crystal & space group & system & observed & theory & remark & result \\
\hline
Hf-Ni-Ga compound Hf2Ni2Ga & P4/mbm, #127 & (101) face, slab thickness = 11.8 Å & - & r²SCAN & - & mean density of states in a window of roughly ±0.2 eV centred on E_F 0.670 states/eV per atom \\
Mn-Pt-Sn compound Mn2Pt9Sn & P4/mmm, #123 & Mn-site vanadium, 1/4 substitution & - & r²SCAN & - & mean density of states in a window of roughly ±0.4 eV centred on E_F 0.644 states/eV per atom; spin polarization around the Fermi energy 18.94 %; net spin magnetisation per cell 15.79 μ_B; maximum local spin moment 4.230 μ_B \\
titanium niobium silicide (TiNbSi4) & F222, #22 & (110) face, slab thickness = 8.3 Å & - & r²SCAN & - & work function φ 4.2 eV \\
Ga3Al2N2P3 & Cm, #8 & - & - & PET-OMAD-S (machine-learned potential) & - & bulk modulus 107 GPa \\
magnesium cadmium zinc sulfide (MgCd3Zn2S6) & P31m, #157 & - & - & GGA-PBEsol & - & lowest zone-center optical phonon frequency (negative if imaginary) 54.45 1/cm \\
ordered Ag3In0.5Al0.5 & R-3, #148 & - & - & HSE & - & mean density of states in a window of roughly ±0.2 eV centred on E_F 0.208 states/eV per atom \\
ordered Zn0.25Cd0.75Se & P-43m, #215 & neutral Se vacancy, 32-atom supercell, referenced to the pure elements & - & r²SCAN & - & formation energy E_f 2.8 eV \\
Hf-Co compound HfCo5 & F-43m, #216 & - & - & HSE & doubtful: the run may have ended in a false, metastable or unconverged electronic or spin state & spin polarization around the Fermi energy -46.83 %; maximum local spin moment 1.998 μ_B \\
Mo-Cu-Al compound Mo2CuAl3 & P63/mmc, #194 & - & - & PET-OMat-S (machine-learned potential) & - & VRH shear modulus G 89.87 GPa; Young's modulus (Voigt–Reuss–Hill average) 226.1 GPa; C11 263.5 GPa; C12 78.54 GPa; C13 99.94 GPa; C33 331.2 GPa \\
ScPt2Zn2Ga2 & R-3m & - & - & GGA-PBEsol & - & mean density of states in a window of roughly ±0.4 eV centred on E_F 0.411 states/eV per atom \\
Rb-Na-Bi compound RbNa2Bi & Fm-3m, #225 & (110) face, slab thickness = 16.9 Å & - & HISS & - & calculated electronic band gap 0.5 eV \\
Ga3Al5As8 & Cm & neutral As vacancy (site 6 of 6), 32-atom cell & - & HSEsol & - & calculated widest gap in the density of states around E_F 0.820 eV; calculated electronic gap between occupied and empty levels 0.000 eV \\
lead cadmium tin telluride (Pb3CdSn2Te6) & Pm, #6 & neutral Sn vacancy (site 1 of 2), 24-atom simulation cell & - & r²SCAN & - & mean density of states in a window of roughly ±0.4 eV centred on E_F 0.233 states/eV per atom \\
ordered P2Se1.5S1.5 & P21, #4 & - & - & rev-vdW-DF2 & doubtful: it relaxed to a cell whose proportions differ from the given one's by over 8% & heat of formation -0.1 eV/atom \\
Ca-Pd-Pt-Al compound Ca2Pd3Pt3Al4 & Cmmm, #65 & - & - & vdW-DF2 & doubtful: the cell and its end members may not have kept one structure & energy of mixing ΔE_mix (reference states: CaPt3Al2 and CaPd3Al2, both in space group P6/mmm) -11.37 meV per atom \\
Cu2ZnGeTe4 & I-42m, #121 & Zn-site Rh, 1/5 substitution & - & r²SCAN & - & cell parameter a 6.017 Å; unit-cell edge length c 11.96 Å; ⟨d_NN⟩ (dopant site, 4-fold coordination) 2.550 Å; atomic volume change ΔΩ/Ω_0 -0.617 % \\
Mo2V2S5Se3 & Pm & Sb substituting for V (next to 1 S and 5 Se), 1 in 4 & - & PBEsol+DMFT & - & largest screened d-shell local moment in the paramagnetic phase 0.627 μ_B; largest instantaneous d-shell magnetic moment 1.904 μ_B \\
ordered WTe0.75S1.25 & Pm, #6 & - & - & r2SCAN+D3(BJ) & - & calculated electronic band gap 0.0 eV \\
titanium tantalum niobium carbide (Ti2TaNbC3) & R3m, #160 & neutral Ti on the Ta site, 28-atom simulation cell & - & mBEEF & - & mean density of states in a window of roughly ±0.4 eV centred on E_F 0.532 states/eV per atom \\
Y4SiAs2Se & I-4m2, #119 & Se-site Sb, 1/8 substitution & - & r²SCAN & - & mean density of states in a window of roughly ±0.4 eV centred on E_F 0.212 states/eV per atom \\
molybdenum zinc nitride (Mo3Zn2N) & P4132, #213 & (001) face, slab thickness = 10.1 Å & - & r2SCAN+D3(BJ) & - & work function φ 4.3 eV \\
Cd3SSe2 & P3m1, #156 & Cd-site In (site 3 of 6), 1/18 substitution & - & r²SCAN & doubtful: the moment doesn't fit the electron count, so bands are partly filled on this k-mesh & net spin magnetisation per cell 0.556 μ_B; maximum local spin moment 0.075 μ_B \\
SnGe3Si10 & R3m & C substituting for Si (site 7 of 10), 1 in 30 & - & PET-OMAD-S (machine-learned potential) & - & energy of substitution 1.4 eV \\
As3Te4 & C2/m, #12 & - & - & r2SCAN+D3(BJ) & doubtful: a reported test of magnetic order or of stability may not show what is said of it & cell parameter a 7.440 Å; b-axis lattice constant 4.002 Å; unit-cell edge length c 13.50 Å \\
Pd2O3 & Cmmm & neutral Pd vacancy (site 2 of 3), 30-atom cell & - & optB88-vdW & - & mean density of states in a window of roughly ±0.4 eV centred on E_F 0.481 states/eV per atom \\
Lu4B3C4 & P2/m, #10 & C-site Si (site 2 of 2), 1/16 substitution & - & HSE & doubtful: the cells may differ in a second way, such as a distortion that only some of them made, so their differences needn't come from the stated change & energy of substitution 3.1 eV \\
mercury zinc sulfide (Hg3Zn4S7) & I-4m2, #119 & - & - & r²SCAN & - & cell parameter a 3.939 Å; unit-cell edge length c 39.91 Å \\
corundum-type In2O3 & - & (0001) face, slab thickness = 4.9 Å & In2O3 (Ia-3): ionisation energy 8.15 eV & HSE & - & valence band maximum below the vacuum level 6.2 eV \\
LaInPo2 & Amm2 & (110) surface, 9.7 Å film & - & PET-MAD-S 1.6 (machine-learned potential) & - & surface energy per unit area 0.5 J/m^2 \\
cesium magnesium indium arsenide (CsMgInAs2) & C2/m, #12 & (010) face, slab thickness = 8.8 Å & - & r²SCAN & - & mean nearest-neighbor separation 2.791 Å; film thickness t from the outermost nuclear positions 7.261 Å; smallest interatomic separation 2.516 Å \\
vanadium molybdenum silicide (V2MoSi) & P42/mmc, #131 & neutral Si on the vanadium site, 32-atom supercell, referenced to the pure elements & - & GGA-PBEsol & - & formation energy E_f 0.9 eV \\
Sc6Te3SeS2 & C2/m, #12 & S-site Cl, Cl doping level: 16.7% & - & LDA & - & mean density of states in a window of roughly ±0.4 eV centred on E_F 0.471 states/eV per atom \\